First-principles data

According to r2SCAN+rVV10, a gain peak (mostly the Sn-H stretch of SnH bonded to three Si) in the infrared difference spectrum (after less before, reacting groups only, field normal to the surface, 20 cm-1 line width) of the step AsH3(g) → AsH2* + H* (at the two atoms of one dimer (bare Si and bare Sn)) on clean Si(001)-2×1 (2.4 nm² cell) (remark: the product may have lower forms) has a harmonic vibrational frequency of 1871 cm⁻¹. At the DFT-PBEsol level, a supported Pt_3 cluster on the θ-TaN(0001) surface with a complete NH layer in the next N positions (remark: an idealized termination; the same calculation in r2SCAN+rVV10 missed its lab check; reactions weren't searched for, so a lower one may exist) shows an energy difference E(surface bonds broken) − E(lowest intact form) of -1.85 eV. At the LDA on r2SCAN+rVV10 geometries level, (0001)-oriented wurtzite Al0.86B0.14N between short-circuited tantalum-terminated TaN(111) electrodes (rock-salt TaN contacts strained to fit a film 8 cation layers thick, ordered alloy with the less common cation in zigzag chains, single polarization domain) (remark: not checked against measurements; an interface reacted) shows an out-of-plane internal field E_int in the film (positive if parallel to the polarization) of 0.4 MV/cm. At the harmonic transition-state theory on optB88-vdW//rev-vdW-DF2 level, dissociation of adsorbed Si2H6 into 2 adsorbed SiH3 on Ru(0001) at a Cl precoverage of 5.9 nm⁻² (cell cross-section 1.02 nm^2) (remark: the same calculation in rev-vdW-DF2 missed its lab check on clean surfaces' barriers; the barrier may be too low, as DFT didn't follow the whole path) shows a log10 of the reverse rate constant in s⁻¹ at 300 °C, per site at unit coverages of 1.0 and a log₁₀ of the reaction probability per gas-surface collision at 300 °C, without blocking by the layer of 0.0. According to transition-state theory on RPBE with r2SCAN+rVV10's prefactor, a single vanadium adatom on the (111) surface of TiN with a full monolayer of oxygen where the next nitrogen layer would be (remark: the same calculation in r2SCAN+rVV10 missed its lab check on barriers; functionals disagree on its spin; an idealized termination) has a surface-diffusion hop rate per path, lowest-barrier direction, 25 °C of 0.068 s⁻¹, a surface-diffusion hop rate per path, lowest-barrier direction, 100 °C of 42 s⁻¹, a surface-diffusion hop rate per path, lowest-barrier direction, 250 °C of 65000 s⁻¹ and a surface-diffusion hop rate per path, lowest-barrier direction, 400 °C of 3.8e+06 s⁻¹. At the r2SCAN+rVV10 level, polar o-ZrO2 with 12.5% of the cations replaced by Ce (0% biaxial strain relative to the polar phase's (111) plane, lowest-energy orientation for this phase, one Zr28Ce4O64 SQS cell) (remark: not checked against measurements) shows a relative energy with respect to the ferroelectric Pca2_1 film of 0.0 meV per formula unit. According to ωB97M-V without VV10//ωB97X-D3(BJ), gaseous Sc(NEtMe)2(OH) (name: bis(ethylmethylamido)(hydroxo)scandium) (remark: not checked against measurements) has a rotationally averaged electronic polarisability in the static limit of 20.3 Å³. According to PBEsol on r2SCAN geometries, Fe_{i} in hafnium carbide (HfC) (Fm-3m) (remark: not checked against measurements) has a Fe defect formation energy (reference: elemental bulk Fe) of 6.12 eV.